{"compound": "single interstitial Rh atom in a-Si3N4", "system": "charge state q = -1, electron chemical potential at midgap, average over the cells' most stable sites", "method": "r2SCAN", "remark": "not checked against measurements; a learned potential made the glass; the guest binds to a flaw of the glass in some cells", "E_sol (ref. bulk Rh) [eV]": 1.38, "dissolution energy with respect to a free Rh atom [eV]": -4.03}
{"compound": "an extra Cs atom in fluorosilicate glass (SiOF) with 7% F", "system": "charge +1, Fermi level at mid-gap, mean over cells' lowest sites", "method": "r²SCAN+rVV10 on r²SCAN geometries", "remark": "not checked against measurements; the glass is a bond-switching model", "E_sol (ref. bulk Cs) [eV]": -3.16, "dissolution energy with respect to a free Cs atom [eV]": -3.92}
{"compound": "amorphous Al2O3", "system": "one N2 molecule, at one cell's lowest site, centred 2.35 Å from the nearest atom of the undisturbed glass, closest contact N to Al 2.20 Å", "method": "rev-vdW-DF2 on r²SCAN+rVV10 geometries", "remark": "not checked against measurements; a learned potential made the glass; for the intact gas, which may also react with the glass", "E(host + dissolved gas) − E(host) − E(free gas) [eV]": 1.42}
{"compound": "single Ru interstitial in amorphous SiO2 containing one OH group for every six Si atoms", "system": "charge state q = +3, electron chemical potential at midgap, average over the cells' most stable sites", "method": "PBEsol on r²SCAN geometries", "remark": "not checked against measurements; the glass is a bond-switching model", "E_sol (ref. bulk Ru) [eV]": 9.62, "dissolution energy with respect to a free Ru atom [eV]": 1.86}
{"compound": "Ir", "space_group": "Fm-3m", "system": "substitutional Hf", "method": "RPBE on r²SCAN geometries", "remark": "not checked against measurements", "dissolution energy of Hf, referenced to bulk Hf [eV]": -2.42}
{"compound": "an extra Zn atom in amorphous MgAl2O4", "system": "charge +1, Fermi level at mid-gap, mean over cells' lowest sites", "method": "r²SCAN+rVV10 on r²SCAN geometries", "remark": "not checked against measurements; a learned potential made the glass", "E_sol (ref. bulk Zn) [eV]": 1.40, "dissolution energy with respect to a free Zn atom [eV]": -0.28}
{"compound": "single interstitial Ru atom in a-Zr2Al2O7", "system": "net charge 0, mean of per-cell minimum-energy sites", "method": "r2SCAN", "remark": "not checked against measurements; a learned potential made the glass", "E_sol (ref. bulk Ru) [eV]": 3.24, "dissolution energy with respect to a free Ru atom [eV]": -3.04}
{"compound": "CuAl2", "space_group": "I4/mcm", "system": "substitutional Cr impurity at the Al site", "method": "r2SCAN", "remark": "not checked against measurements", "Cr impurity formation energy, referenced to bulk Cr and bulk Al [eV]": 0.50}